First-principles data

[PET-OMat-S (machine-learned potential)] In3Pt3BC [Amm2] (remark: without LO-TO splitting): ω_max(Γ) = 673 cm-1
[PBE] W3O8 [Cmmm], (001) biaxial strain, ε = +1.5%: lattice constant a = 6.641 Å, lattice constant b = 10.44 Å, c = 3.807 Å, volumetric mass density = 8.548 g cm⁻³, mean nearest-neighbour distance = 1.931 Å, shortest W–X distance (X in the first shell) = 1.903 Å
[r2SCAN+rVV10] Hf3GeO8 [Pm-3m]: cell volume per atom = 10.2 Å^3/atom
[PBEsol] ReSSe, sheet: mean nearest-neighbour distance = 2.419 Å, thickness between the outermost atoms = 3.385 Å, lattice constant a = 3.058 Å, lattice constant b = 5.798 Å, average Re-site bond length (6 nearest neighbors) = 2.460 Å
[WC] rhombohedral TiBaO3, (10-10) biaxial strain, ε = -1.6%: m_e* = 0.60 m_e [observed: unstrained TiBaO3 (phase not stated): electron mass 10 m_e (smallest effective mass, slightly oxygen-deficient)]
[PBEsol] Zn2Mg2SeTe3 [Pm], (001) biaxial strain, ε = +2%: cell volume per atom = 29.7 Å^3/atom
[PBEsol] SrZrRu6Si4 [P6/mmm], at 8 GPa: density of electronic states g(E) within roughly 0.4 eV on either side of the Fermi level = 0.803 states/eV per atom
[PBEsol] CrN [I4/mmm], at 10 GPa: total magnetic moment per atom = 0.00 μB/atom
[PET-OMat-S (machine-learned potential)] HfN [P63/mmc]: isotropic shear modulus μ (Hill approximation) = 144.6 GPa, Young's modulus (Voigt–Reuss–Hill average) = 360.9 GPa, elastic modulus C11 = 459.9 GPa, elastic modulus C12 = 143.6 GPa, elastic modulus C13 = 117.7 GPa, elastic modulus C33 = 472.1 GPa [observed: HfN (Fm-3m): Young's modulus 420 GPa (ceramic, 298 K, 5% porosity); HfN (rock salt, Fm-3m): shear modulus 174 GPa]
[PBEsol] InSc2 [P63/mmc], (11-20) biaxial strain, ε = +0.5%: theoretical energy gap = 0.00 eV
[PBEsol] Pd2AuGe [Fm-3m]: cell volume per atom = 15.5 Å^3/atom
[r2SCAN] KLuS2 [R-3m], +3% biaxial strain in the (10-10) plane, other dimensions held: mean nearest-neighbour distance = 2.844 Å, shortest K–X distance (X in the first shell) = 3.236 Å, longest K–X distance (X = first-shell neighbor) = 3.280 Å